DFT results

MACE-MPA-0 (machine-learned potential) gives Sn$_3$Si in #42 a K$_0$ of 41 GPa.

PET-OMAD-S (machine-learned potential) gives Ti$_2$CSi in #44 a K$_0$ of 187 GPa.

PET-MAD-S 1.6 (machine-learned potential) predicts that Al$_2$In$_3$GaN$_6$ in #8 has a K$_0$ of 170 GPa.

PET-MAD-S 1.6 (machine-learned potential) gives CdHg$_3$Zn$_2$Te$_6$ in #1 a K$_0$ of 42 GPa.